Calculated properties

According to r²SCAN, Mg1 Te4 Y2 (C2/m) (remark: doubtful) has a mean electron mass of 0.49 electron masses. According to r²SCAN, the (010) surface of La6SbBi5 (C2/m) (13.9 Å film) has a mean distance to the nearest neighbour of 3.250 Å, a distance between the film's outermost nuclei of 11.88 Å and a shortest distance between two atoms of 3.154 Å. According to optB88-vdW, a neutral Mo vacancy (site 3 of 5) in WMo11 (Immm) (24-atom cell) has a density of states within about 0.4 eV of the Fermi level of 0.720 states/eV per atom. At the HSE level, substitutional selenium on the phosphorus site (site 3 of 4) in Hf4 Ni3 P8 (P-4m2) (12.5% Se substitution) shows a density of states within about 0.4 eV of the Fermi level of 0.224 states/eV per atom.